DFT results

| crystal | symmetry | case | theory | remark | result |
|---|---|---|---|---|---|
| monoclinic AuFeSb4 | P2/m | (110) surface plane, 6.3 Å thick film | PBEsol | - | work function φ 4.42 eV |
| Pb2SeTe | P2/m | Sb substituting for Se (site 2 of 2), 1 in 6 | MS0 | doubtful: it includes the strain energy of another functional's geometry | energy of substitution 1.50 eV |